DFT results

Compound, Space group, Functional, Result
LaScC, "Pmmn, orthorhombic", r2SCAN+rVV10, ε_2^inter(3 eV) 11; ε_2^inter(5 eV) 6.0
Ga2SbSe4, "P4/nnc, tetragonal", r2SCAN+rVV10 shifted to the HSE06 gap, calculated blueshift of the absorption onset from the bandgap 0.20 eV; lowest photon energy with direct absorption coefficient α_dir ≥ 10 μm⁻¹ 2.75 eV; α_dir(589 nm) 0.00 per μm; ideal PCE at 0.5 μm absorber thickness (direct transitions only) 9.6 %
BaAuScSe3, "P21/m, monoclinic", r2SCAN+rVV10, DOS effective mass m_d* of the conduction band 0.63 m_0; effective density of states for electrons at T = 300 K 1.3e+19 cm⁻³; energy offset of the second conduction band from the first 0.36 eV; effective mass (holes) 0.50 m_0; DOS effective mass m*_DOS (holes) 0.73 m_0; N_V (300 K) 1.6e+19 cm⁻³
CrSn2F6, "P-1, triclinic", r2SCAN+U+rVV10, ΔE_hull 110 meV/atom; volumetric mass density 4.84 g/cm3; spin-orbit-corrected formation energy per atom -2.449 eV/atom
Cu4AuSn, "F-43m, cubic", DFT (r2SCAN), bulk elastic modulus 132 GPa
TlZnP3O9, "Pbcm, orthorhombic", DFT (r2SCAN), ΔH_f -2.14 eV/atom
Ra2Ag5CmS6, "C2/m, monoclinic", DFT (r2SCAN), magnitude of the Cm spin magnetic moment with spin-orbit coupling 6.53 Bohr magnetons
Mn6O5F7, Amm2, r2SCAN+U, ⟨V_Bader⟩(Mn) 8.3 Å^3; ⟨V_Bader⟩(O) 13.4 Å^3; ⟨V_Bader⟩(F) 12.7 Å^3
BaPd3O4, "Pm-3n, cubic", DFT (r2SCAN), Fermi-level density of states 0.15 per eV per atom
RbNa2TlI4, "P2/m, monoclinic", r2SCAN+rVV10, calculated energy band gap 3.49 eV
ZnSnO3, Pnma, DFT (r2SCAN), electron occupation of the 3d subshell per zinc atom 10; centre of gravity of the occupied Zn 3d states with respect to the top of the valence band -4.23 eV; electron occupation of the 5s subshell per tin atom 0.6; centre of gravity of the occupied Sn 5s states with respect to the top of the valence band -6.49 eV; electron occupation of the 5p subshell per tin atom 0.9; centre of gravity of the occupied Sn 5p states with respect to the top of the valence band -3.94 eV
Sr4Nb3O10(PO4), "P1, triclinic", DFT (r2SCAN), DOS effective mass m_d* of the conduction band 5.2 m_0; effective density of states for electrons at T = 300 K 2.9e+20 cm⁻³; energy offset of the second conduction band from the first 0.33 eV; effective mass (holes) 2.6 m_0; DOS effective mass m*_DOS (holes) 6.5 m_0; N_V (300 K) 4.1e+20 cm⁻³
Nb3Pd2Cu, P4/mmm, DFT (r2SCAN), ΔH_f -0.17 eV/atom
Cu7V6O19, "P-1, triclinic", r2SCAN+U, cell volume per atom 10.7 Å³ per atom
Ca6Ge2NF, "Fm-3m, cubic", DFT (r2SCAN), VB1–VB2 splitting 0.00 eV
Ca2AgSbS4, "Fmm2, orthorhombic", DFT (r2SCAN), centre of gravity of the occupied S 3p states with respect to the top of the valence band -3.07 eV
Rb4Pa3PuSe8, "R-3m, rhombohedral", r2SCAN+rVV10, Fermi-level density of states 0.42 per eV per atom
Tl3Y2PuS6, C2/m, r2SCAN+rVV10, nearest-neighbour bond length d(Y–S) 2.75 Å; nearest-neighbour bond length d(Pu–S) 2.79 Å; nearest-neighbour bond length d(Tl–S) 3.20 Å
TlAgAu2F8, I-4, r2SCAN shifted to the HSE06 gap, refractive index n (λ → ∞) 1.94; optical dielectric constant 3.75; RI at 589 nm 2.07; long-wavelength birefringence 0.392; birefringence Δn at 589 nm 0.534; V_d 6.6
CaCrIn5, P4/mmm, DFT (r2SCAN), ⟨V_Bader⟩(Ca) 14.3 Å^3; ⟨V_Bader⟩(Cr) 15.9 Å^3; ⟨V_Bader⟩(In) 28.3 Å^3
Er6Ni2Sn, "Immm, orthorhombic", DFT (r2SCAN), ε_2^inter(0.5 eV) 75; ε_2^inter(0.75 eV) 48; ε_2^inter(1 eV) 36; ε_2^inter(1.25 eV) 28; ε_2^inter(1.5 eV) 23; ε_2^inter(2 eV) 18
DyPtGe2, Immm, DFT (r2SCAN), electron occupation of the 4p subshell per germanium atom 2.8; occupied Ge 4p band center relative to the Fermi level -3.80 eV
ErNi5Si3, Pnma, DFT (r2SCAN), ΔH_f -0.73 eV/atom
MnRuGe, "P-62m, hexagonal", DFT (r2SCAN), electron occupation of the 4p subshell per germanium atom 3.0; occupied Ge 4p band center relative to the Fermi level -4.15 eV